DFT results

Y6Ru4ZnCd (P4/mmm, no. 123), uniaxial [001] strain of -2.25%, laterally clamped
functional: PBEsol
remark: doubtful
elastic strain energy: 3.667 meV per atom

Sc4Au3Cu (P4/mmm, no. 123), (001) biaxial strain, ε = -0.75%
functional: r2SCAN
remark: doubtful
elastic strain energy: 1.245 meV per atom

TaAu5 (P4/mmm, no. 123), ε_[100] = +1.5%, uniaxial
functional: EAM (force field)
elastic strain energy: 1.208 meV per atom
σ (uniaxial, tension positive): 1.418 GPa

Li2Si3O7 (lithium trisilicate) (Pbcm, no. 57), ε_[100] = -1.6%, uniaxial
functional: PBEsol
elastic strain energy: 0.809 meV per atom
σ (uniaxial, tension positive): -1.336 GPa

LuNbSe4 (C2/c, no. 15), (001) biaxial strain, ε = -0.5%
functional: PET-OMat-S (machine-learned potential)
elastic strain energy: 0.275 meV per atom
average in-plane normal stress (+ tensile, − compressive): -0.356 GPa

NiAu8 (I4/mmm), +2% uniaxial strain along [100]
functional: EAM (force field)
elastic strain energy: 1.675 meV per atom
σ (uniaxial, tension positive): 1.544 GPa

Cs2PdS2 (Cmc21, no. 36), (100) biaxial strain, ε = -2.4%
functional: PBEsol
elastic strain energy: 7.370 meV per atom
average in-plane normal stress (+ tensile, − compressive): -1.758 GPa

ZnS (zinc(II) sulfide) (P63mc, no. 186), uniaxial [11-20] strain of +2.4%, laterally clamped
functional: r2SCAN
elastic strain energy: 4.331 meV per atom
σ (uniaxial, tension positive): 3.091 GPa